Computed values

According to MN15-L, Ag1 H3 K1 (I4/mmm, No. 139) has a mean electron effective mass of 0.29 electron masses.
According to r2SCAN, Be1 Mg1 P4 Sn2 (I4̄, No. 82) has a mean electron effective mass of 0.26 electron masses.
At the HSE06 level, Hg1 Se1 Te3 Zn3 (P3m1, No. 156) shows a mean electron effective mass of 0.10 electron masses.
According to r2SCAN, BaAg2GeSSe3 (P1) (remark: doubtful) has a mean electron effective mass of 0.45 electron masses.
According to N12, In2TaAsO8 (Cmmm) (remark: doubtful) has a mean electron effective mass of 0.58 electron masses.
At the r2SCAN+D3(BJ) level, Hg3 Mg1 S2 Se2 (Fmm2, No. 42) shows a mean electron effective mass of 0.07 electron masses.
According to r2SCAN, La2 Na1 O3 S3 Ta1 (Pc, No. 7) (remark: doubtful) has a mean electron effective mass of 2.44 electron masses.
At the BEEF-vdW level, Rb2AuBr (P4/mmm) (remark: doubtful) shows a mean electron effective mass of 0.36 electron masses.
According to PBEsol, MgCu2O4 (Pmna) has a mean electron effective mass of 1.22 electron masses.
According to r2SCAN, Al2 Cd2 Te6 Zn1 (P1, No. 1) has a mean electron effective mass of 0.17 electron masses.
According to r2SCAN, PbSnSSe (P21/m) (remark: doubtful) has a mean electron effective mass of 0.16 electron masses.
At the LDA level, Ca4 O1 Te3 (Pm3̄m, No. 221) shows a mean electron effective mass of 0.32 electron masses.
At the HSE06 level, Ag1 In1 La4 S8 (F4̄3m, No. 216) shows a mean electron effective mass of 0.30 electron masses.
According to r2SCAN, Cs2 O6 Te1 Ti1 (Fm3̄m, No. 225) has a mean electron effective mass of 0.44 electron masses.
According to PBEsol, CsZnSbCl6 (P312) has a mean electron effective mass of 1.19 electron masses.
At the r2SCAN level, As2 Ba1 Hf1 O8 (C2/m, No. 12) (remark: doubtful) shows a mean electron effective mass of 0.50 electron masses.